Calculated properties

Compound & System & Functional & Result \\
\hline
hexafluoroacetylacetone (enol form) adsorbed on clean Al(111) & coverage 0.91 per nm², intact & vdW-DF2 & shortest O-Al bond length between adsorbate and surface 1.81 Å \\
Zr(CH3O)(MeCp)2(CH3) adsorbed on Al-terminated D023-ZrAl3(110) & - & rev-vdW-DF2 & minimum adsorbate–surface O–Al distance 1.93 Å; maximum Zr–C bond distance in the adsorbate 2.61 Å; r$_{max}$(C–C), adsorbate-internal bonds 1.50 Å; Zr-O bond length of the adsorbed species 2.16 Å; C-O bond length of the adsorbed species 1.44 Å \\
dmap adsorbed on Al-terminated NiAl(100) & dmap: 1-dimethylamino-2-propoxide & rev-vdW-DF2 & minimum adsorbate–surface O–Al distance 1.92 Å; minimum adsorbate–surface N–Al distance 2.23 Å; adsorbate C–C bond length 1.52 Å; C-O bond length of the adsorbed species 1.44 Å; maximum C–N bond distance in the adsorbate 1.50 Å \\